Computed values

optPBE-vdW run on Pd3S [Cmcm] finished: density of states within about 0.4 eV of the Fermi level = 0.562 states/eV per atom
DFT-r2SCAN run on (100) tetragonal BaAg₂GaSn surface [P4/nmm], 7.1 Å film (remark: doubtful) finished: density of states within about 0.2 eV of the Fermi level = 0.457 states/eV per atom
DFT-HSE06 run on NbIr, (001)-oriented film, about 10 Å thick finished: density of states within about 0.2 eV of the Fermi level = 0.558 states/eV per atom
PBEsol+D3(BJ) run on (100) tetragonal SrAg₂GaGe surface [I4mm], 4.5 Å film (remark: doubtful: it includes the strain energy of another functional's geometry) finished: surface energy = 1.31 J/m²
r²SCAN+D3(BJ)-ATM run on tetragonal TiMoN [P4/nmm] finished: volume = 11.7 Å³ per atom
MGGAC run on tetragonal triiron aluminide [P4/mmm], point defect Ru_Fe (next to 2 Al and 12 Fe), 1 in 24 finished: density of states within about 0.4 eV of the Fermi level = 0.521 states/eV per atom, spin polarisation near the Fermi level = -35.43 %, net spin moment of the cell = 60.3 μB, largest spin moment on one atom = 2.795 μB
HSE03 run on tetragonal HfZrSn [P4/nmm] finished: density of states within about 0.2 eV of the Fermi level = 0.618 states/eV per atom
DFT-PBEsol run on Y2InP [R-3m], (11-20) surface, 3.9 Å film finished: work function = 3.22 eV
DFT-HSE06 run on (110) cubic TiIrCuAl surface [F-43m], 6.4 Å film finished: calculated band gap = 0.00 eV
DFT-PBEsol run on heterogenite (HCoO₂) [R-3m], neutral point defect V_H, 64-atom cell (remark: doubtful: the cell's symmetry or starting geometry may have kept it from a lower structure) finished: calculated widest gap near the Fermi level = 0.604 eV, calculated gap between filled and empty levels = 0.088 eV
WC run on hexagonal Y₃RhPd₂Ga₃ [P-62m] finished: density of states within about 0.4 eV of the Fermi level = 0.688 states/eV per atom
DFT-r2SCAN run on orthorhombic ordered CuGa₀.₅Al₀.₅S₂ [Fmm2] finished: median energy of the optical transitions = 6.158 eV
r²SCAN+D4 run on (10-10) corundum-type indium sulphide surface, 3.8 Å film finished: surface energy = 0.33 J/m²
DFT (LDA) run on (11-20) hexagonal ScMoC₂ surface [P6₃/mmc], 7.8 Å film finished: work function = 3.94 eV
HSEsol run on (0001) hexagonal Ti₃AsSe₃ surface [P6₃/m], 8.8 Å film finished: work function = 4.50 eV
DFT-PBEsol run on (010) orthorhombic VW₂GeSi₅ surface [Fmm2], 13.6 Å film finished: density of states within about 0.2 eV of the Fermi level = 0.572 states/eV per atom
DFT-r2SCAN run on rutile VO2 [P42/mnm], La substituting for V, 1 in 8 finished: density of states within about 0.4 eV of the Fermi level = 0.169 states/eV per atom, spin polarisation near the Fermi level = 94.98 %, net spin moment of the cell = 6 μB, largest spin moment on one atom = 1.546 μB
DFT-PBEsol run on MgHgTe2 [P3m1], (11-20) surface, 4.6 Å film finished: electron affinity = 3.41 eV
MS1 run on monoclinic SrTaNO₂ [Pm], neutral point defect V_Ta (next to 3 N and 3 O), 30-atom cell finished: net spin moment of the cell = 1 μB, largest spin moment on one atom = 0.323 μB
DFT-PBEsol run on ScHf2Zr3N6 [C2/m], (010) surface, 9.6 Å film finished: work function = 2.95 eV
DFT-r2SCAN run on tetragonal ordered InP₀.₂₅As₀.₅Sb₀.₂₅ [I-4], point defect C_As (site 2 of 2), 1 in 8 finished: calculated gap between filled and empty levels = 0.000 eV
HSE06+D3 run on orthorhombic silicon(II) sulfide [Cmc2₁], 2D form, 1 layer finished: ionization energy = 5.51 eV
SCAN+rVV10 run on monoclinic Pb₇SSe₄Te₂ [C2/m], neutral point defect V_Se (site 1 of 2), 42-atom cell finished: calculated widest gap near the Fermi level = 0.677 eV, calculated gap between filled and empty levels = 0.677 eV
r²SCAN+D3(BJ) run on trigonal HgP₂ [P-3m1], point defect S_P, 1 in 18 finished: lattice constant a = 3.261 Å, lattice constant c = 7.343 Å, mean distance from the doped site to its 3 nearest neighbours = 2.273 Å, change in volume per atom = -1.160 %